According to LAK on r2SCAN geometries, an O atom (bonded to 1 In, 1 Ga and 2 Zn; 2.68 Å from the defect) at interstitial H (charge -1; as H on metal; nearest metals Ga at 1.6 Å, Zn at 2.6 Å, Ga at 2.8 Å, Zn at 2.9 Å and In at 3.0 Å) in amorphous multicomponent oxide with In, Ga and Zn cations in a mole ratio of 1:2:1 (remark: such values missed their lab check; a learned potential made the glass; usually not the lowest form at this charge; includes a lasting rearrangement of the glass) has a quadrupole coupling C_Q of ¹⁷O of -2.82 MHz.
At the HSE06 on r2SCAN geometries level, an O atom (bonded to 3 In; 2.97 Å from the defect) at an O vacancy holding one H (charge +1; as H on metal; the missing O was bonded to 2 In and 2 Ga; nearest metals Ga at 2.1 Å, In at 2.2 Å, Ga at 2.4 Å, In at 2.9 Å and In at 3.4 Å) in indium gallium oxide (amorphous, 1 In per 1 Ga) (remark: such values missed their lab check; a learned potential made the glass; the structure isn't a minimum in HSE06) shows a quadrupole coupling C_Q of ¹⁷O of 4.39 MHz.
At the r2SCAN level, an O atom (bonded to 2 In and 1 Zn; to 2 In and 2 Zn without the defect; 2.31 Å from the defect) at an O vacancy (charge 0; the missing O was bonded to 2 In and 2 Zn; nearest metals In at 1.2 Å, Zn at 2.0 Å, In at 2.5 Å, Zn at 2.7 Å and Zn at 3.6 Å) in amorphous In-Zn oxide (In:Zn = 1:5) (remark: such values missed their lab check; a learned potential made the glass) shows a quadrupole coupling C_Q of ¹⁷O of 4.97 MHz and a field-gradient asymmetry η of 0.48.
According to r2SCAN, an O atom (bonded to 2 In and 2 Zn; 3.02 Å from the defect) at an O vacancy (charge 0; the missing O was bonded to 2 In and 2 Zn; nearest metals In at 1.7 Å, Zn at 2.1 Å, Zn at 2.4 Å, In at 2.6 Å and Zn at 3.2 Å) in amorphous In-Zn oxide (In:Zn = 1:2) (remark: such values missed their lab check; a learned potential made the glass; it may ionize in a larger cell; the sign means little, as η is near 1) has a quadrupole coupling C_Q of ¹⁷O of -2.40 MHz and a field-gradient asymmetry η of 0.98.